DFT results

When an ordered monolayer of C6H6O (R-OH → RO* + ½ H2, R = phenyl) on clean tungsten (110) surface (4.72 molecules per nm², 2 per cell) is calculated with optB88-vdW on rev-vdW-DF2 geometries (remark: not checked against measurements; a ring has leant over, and binds through its carbons), the reaction energy per molecule (from the uncoated surface and the gas, negative if favourable) is -2.07 eV. When the aqueous conversion of [Co(SO4)2(H2O)4]⁻ (octahedral, singlet, ligand bound by 2 sulfuryl O) to [Co(SO4)2(H2O)3]⁻ (octahedral, singlet, ligand bound by 3 sulfuryl O) (balanced by liquid water; ligand, in any protonation state: sulfate) is calculated with r2SCAN-D4/SMD//B3LYP-D4 with no outer waters (remark: not checked against measurements), the standard Gibbs energy change at 25 °C is 6.1 kJ/mol. We ran DFT-r2SCAN on cleavage along a (001) plane doped with Cr at Mo sites in MoSi2 in I4/mmm (C11b structure, 2.44 Cr per nm² or 1 per 4 primitive cells of the plane, neutral cell, cut between atomic planes 1.33 Å apart, with Si outermost on both sides) (remark: not checked against measurements) and found that its change in the relaxed work of separation per Cr atom (its segregation energy from the crystal to the new surface, negative if it embrittles) is -0.17 eV, its relative change in the relaxed work of separation (from the pure crystal's) is -1.4 % and its relaxed work of separation (both faces together) is 4.86 J/m². We ran DFT-r2SCAN on AlP (F-43m) with Zn on 3.12% of the Al sites (7.6×10²⁰ cm⁻³) (periodic array of neutral dopants, at the undoped r2SCAN lattice, no spin-orbit coupling) (remark: not checked against measurements) and found that its shift on doping of the lowest level into which the valence band edge splits is -0.451 eV, its spectral weight of the lowest level into which the valence band edge splits is 9 %, its shift on doping of the second-lowest level into which the valence band edge splits is 0.124 eV and its spectral weight of the second-lowest level into which the valence band edge splits is 90 %. When Ge on Y's site next to N on O's site in cubic Y2O3 in Ia-3 (charge +3, spin 1/2, on the Y site with 6 O at a mean 2.28 Å, about C1 symmetry, nucleus: Ge with 4 O at 1.85 to 1.94 Å and 1 N at 1.90 Å, part of the defect, 1.9 Å from the atom with the most spin) is calculated with DFT-HSE06, the quadrupole coupling eQVzz/h of ⁷³Ge is -10.9 MHz, the field-gradient asymmetry η is 0.42, the net spin on the atom (in its Voronoi cell) is -0.005 electrons, the net s spin on the atom (in its PAW sphere) is -0.007 electrons, the net p spin on the atom (in its PAW sphere) is -0.009 electrons and the net d spin on the atom (in its PAW sphere) is 0.003 electrons. When La(Hf)-Cu(i) in monoclinic HfO2 in P21/c (net spin 0 μB at charge 0 and 1 μB at charge -1, in a metastable form at charge 0) is calculated with DFT-HSE06 (remark: one charge is never the lowest (negative U)), the mass-weighted displacement ΔQ between the charge states (0/-1) is 2.87 amu^½ Å and the largest displacement of an atom between the charge states (0/-1) is 0.21 Å. When (Pb, F) co-doped rutile TiO2 with 1 Pb replacing Ti and 2 F replacing O in 16 formula units (lowest arrangement found, stress-free, space group C2, the ideal rutile cell's axes a ≤ b) is calculated with r2SCAN+rVV10 (remark: not checked against measurements; the rutile cell can't hold a distortion that may lower it; the cell is polar, so this may be a frozen ferroelectric's response; undoped rutile TiO2 comes out much too soft; includes local shifts around the defects), the ionic polarization from formal charges is 1.7 μC/cm². We ran optB88-vdW//rev-vdW-DF2 on the splitting of surface-bound WOCl4 into adsorbed WOCl3 and one chlorine adatom on the silicon-terminated (112) face of tetragonal WSi2 precovered with 7.2 hydrogen atoms per square nanometer (1.24 nm² cell) (remark: the same calculation in rev-vdW-DF2 missed its lab check on clean surfaces' barriers; the layer rearranges into a higher form than its reference, and a lower one may exist; the clean surface was searched harder than the layer; DFT didn't follow the whole path; the clean surface's value is doubtful; it binds differently on the clean surface) and found that its energy of the transition state less that on the clean surface, both relative to the gas is 1.20 eV. We ran LAK on r2SCAN geometries on an O atom (bonded to 2 In and 1 Ga; 3.94 Å from the defect) at interstitial H (charge +1; as a hydroxyl; nearest metals Ga at 2.3 Å, In at 2.4 Å, In at 2.6 Å, Ga at 2.7 Å and In at 2.9 Å) in amorphous In-Ga oxide (In:Ga = 1:2) (remark: such values missed their lab check; a learned potential made the glass) and found that its quadrupole coupling C_Q of ¹⁷O is 5.64 MHz. When an unsupported nanowire of diameter 1.15 nm with its axis along [100], made of HfAl3 in I4/mmm (D022 structure, 24 atoms per repeat, as Al18Hf6, 300 K, current along the wire) is calculated with RPBE on rescaled r2SCAN geometries (remark: not checked against measurements; partly reconstructed from the ideal cut), the ballistic conductance (Fermi level shifted by -0.2 eV) is 3.88 G₀, the ballistic conductance (Fermi level shifted by -0.1 eV) is 4.41 G₀, the ballistic conductance (Fermi level shifted by +0.1 eV) is 6.79 G₀ and the ballistic conductance (Fermi level shifted by +0.2 eV) is 4.71 G₀. When an N atom (bonded to 2 H and C, and to Ta of the surface) of intact adsorbed aniline on amorphous Ta2O5 with 4.7 OH per nm² (coverage 0.79 per nm²) is calculated with PBEsol ΔSCF on r2SCAN+rVV10 geometries (remark: its lab check passed, but had no case like this; one small patch, and a learned potential made the glass; the surface is metastable, as it has a lower form), the core-level N 1s binding energy (from the vacuum level of the adsorbate-free surface, calibrated to one measured line) is 404.81 eV. We ran PBEsol on r2SCAN geometries on Pt(N) in V2N in P-31m (the lowest of the inequivalent sites) (remark: not checked against measurements) and found that its solution energy (against bulk Pt and N2) is 6.76 eV. We ran optB86b-vdW on a bilayer of α-In2Se3-type Al2Se3 (fourfold side down) in AbBcA CbBaC stacking (sites lettered from the bottom, anions in capitals) (remark: not checked against measurements; rough, as the gap is nearly or fully closed) and found that its electrostatic potential step (vacuum above minus below) is -3316.5 mV, its interlayer shear mode of rigid layers is 13.2 cm-1 and its interlayer breathing mode of rigid layers is 25.9 cm-1. When interstitial hydrogen near the interface between SiO2 and Si(110) (0.3 Å into the Si from interface 1, bonded to 1 Si at charge +1, bonded to 1 Si at charge -1) is calculated with DFT-r2SCAN (remark: one site in one model; the same calculation in HSE06 missed its lab check), the transition level above valence band of Si (+1/-1) is 0.67 eV. We ran DFT-r2SCAN on a Zn atom (bonded to 4 O; 2.85 Å from the defect) at interstitial H (charge -1; as a hydroxyl; nearest metals Zn at 2.3 Å, Zn at 2.4 Å, Ga at 2.6 Å, Zn at 2.9 Å and Ga at 2.9 Å) in amorphous Ga-Zn oxide (Ga:Zn = 1:1) (remark: such values missed their lab check; a learned potential made the glass; metals trap two of the electrons; includes a lasting rearrangement of the glass) and found that its quadrupole coupling C_Q of ⁶⁷Zn is 22.7 MHz and its field-gradient asymmetry η is 0.42. When Co at the coincidence interface of Ir(111) with TiN(001) (one solute atom per 1.02 nm², matched at 16:11 surface cells, rotated by 4.3°, TiN strained by 3.6% and 0.3%) is calculated with RPBE (remark: the same calculation in r2SCAN missed its lab check; an idealized interface, with no sites tried inside the TiN), the Rice-Wang change in the work of separation per solute atom (negative if embrittling) (solute on the TiN fracture surface) is 2.61 eV. When Pd(C) in C in Fd-3m (charge +1, spin 1/2, about C3v symmetry, nucleus: Pd with 12 C at 1.85 to 2.56 Å, part of the defect, 1.86 Å from the atom with the most spin) is calculated with DFT-HSE06, the net spin on the atom (in its Voronoi cell) is 0.198 electrons, the net s spin on the atom (in its PAW sphere) is 0.001 electrons, the net p spin on the atom (in its PAW sphere) is 0.072 electrons, the net d spin on the atom (in its PAW sphere) is 0.105 electrons and the net f spin on the atom (in its PAW sphere) is 0.001 electrons. When the reaction Ir(EtCp)(cod)* → Ir(EtCp)* + cod* on Ir(111) precovered with 1.2 (EtCp) per nm² (1.61 nm² cell, cod: 1,5-cyclooctadiene) is calculated with optB88-vdW//rev-vdW-DF2 (remark: the same calculation in rev-vdW-DF2 missed its lab check on clean surfaces' barriers; a lower path, on which other bonds change too, may exist; DFT didn't follow the whole path), the activation barrier from the adsorbed reactant is 2.18 eV and the energy of the transition state relative to the gas-phase reactant is 0.54 eV. When an O vacancy near where SiO2 meets the (1-100) face of 4H-SiC (0.4 Å into the amorphous SiO2 from interface 1, at a site bonded to 2 Si) is calculated with DFT-HSE06 (remark: one site in one model; this method missed its lab check), the transition level above valence band of 4H-SiC (+2/0) is 0.38 eV, the transition level below conduction band of 4H-SiC (+2/0) is 2.75 eV, the transition level above valence band of amorphous SiO2 (+2/0) is 2.54 eV and the transition level below conduction band of amorphous SiO2 (+2/0) is 4.93 eV. We ran DFT-r2SCAN on an O atom (bonded to 3 In and 1 Zn; 2.91 Å from the defect) at interstitial H (charge +1; as a hydroxyl; nearest metals Zn at 2.4 Å, Zn at 2.5 Å, Zn at 2.5 Å, In at 2.6 Å and In at 2.7 Å) in amorphous indium gallium zinc oxide with an atomic ratio of In:Ga:Zn = 5:1:3 (remark: such values missed their lab check; a learned potential made the glass; the structure isn't a minimum in HSE06; includes a lasting rearrangement of the glass) and found that its quadrupole coupling C_Q of ¹⁷O is 4.16 MHz and its field-gradient asymmetry η is 0.78. We ran ωB97M-V without VV10//ωB97X-D3(BJ) on gaseous MnCp(CO)2(CNMe) (name: dicarbonyl(cyclopentadienyl)(methyl isocyanide)manganese) and found that its dipole moment is 4.61 D. When an O atom (bonded to 2 Ga and 2 Zn at 1.81 to 2.25 Å) in amorphous Ga-Zn oxide (Ga:Zn = 5:1) (defect-free, quenched sample 8) is calculated with DFT-r2SCAN (remark: such values missed their lab check; a learned potential made the glass; the sign means little, as η is near 1), the quadrupole coupling C_Q of ¹⁷O is -2.78 MHz and the field-gradient asymmetry η is 0.97. When Ta migration by the vacancy mechanism in Ti3SiC2 in P63/mmc (starting from Ta on Si's site and a vacancy of Si, whose lowest pair has Ta moved to Ti's site) is calculated with DFT-r2SCAN (remark: this method missed its lab check; diffusion in real samples may be far faster), the activation energy of diffusion with equilibrium vacancies (against bulk Si) is 3.29 eV. We ran LAK + defect scattering theory on C(i)-Vac(Al) in VAl3 in I4/mmm (vacancy on the 4d Al site, D022 structure) (remark: not checked against measurements; only the initial slope, as a whole at.% may add far less) and found that its residual resistivity in the dilute limit (averaged over directions) is 155 μΩ cm per at.%.